Calculated properties

1. CuRh2 in C2/m, monoclinic: r2SCAN nearest-neighbour spacing d(Cu–Cu) 2.56 Å, nearest-neighbour spacing d(Rh–Rh) 2.60 Å
2. Cl6RbTi2 in C2/m, monoclinic: r2SCAN+U+rVV10 d_NN(Ti–Cl) 2.46 Å, d_NN(Rb–Cl) 3.22 Å
3. V3SbO9 in Cc: r2SCAN d_NN(V–O) 1.60 Å, d_NN(Sb–O) 2.01 Å
4. BiNiO6Pa in P312, trigonal: r2SCAN+U d_NN(Ni–O) 2.08 Å, d_NN(Bi–O) 2.10 Å, d_NN(Pa–O) 2.20 Å
5. BiCaO6SmSr in P-1, triclinic: r2SCAN d_NN(Bi–O) 2.09 Å, d_NN(Sm–O) 2.28 Å, d_NN(Ca–O) 2.34 Å, d_NN(Sr–O) 2.49 Å
6. Ga3Hf2Mn in P6_3/mmc, hexagonal: r2SCAN nearest-neighbour spacing d(Ga–Ga) 2.56 Å, d_NN(Mn–Ga) 2.59 Å, d_NN(Hf–Ga) 2.98 Å
7. LiSrHoSe3 in C2/m: r2SCAN+rVV10 d_NN(Li–Se) 2.59 Å, d_NN(Ho–Se) 2.81 Å, d_NN(Sr–Se) 3.07 Å
8. FeMn4N2Zn in P-6m2, hexagonal: r2SCAN d_NN(Mn–N) 2.01 Å, d_NN(Mn–Fe) 2.62 Å, d_NN(Mn–Zn) 2.70 Å
9. CsNpSeTe in R3m, rhombohedral: r2SCAN+rVV10 d_NN(Np–Se) 2.98 Å, d_NN(Np–Te) 3.16 Å, d_NN(Cs–Se) 3.70 Å
10. FeGaNiRh in F-43m, cubic: r2SCAN d_NN(Fe–Ni) 2.54 Å, d_NN(Ni–Ga) 2.54 Å, d_NN(Rh–Ga) 2.54 Å
11. Sb2Sc6Se3Sn in C2/m, monoclinic: r2SCAN d_NN(Sc–Se) 2.80 Å, d_NN(Sc–Sn) 2.86 Å, d_NN(Sc–Sb) 2.88 Å
12. As2I3PSr6 in C2/m, monoclinic: r2SCAN+rVV10 d_NN(Sr–P) 3.02 Å, d_NN(Sr–As) 3.07 Å, d_NN(Sr–I) 3.51 Å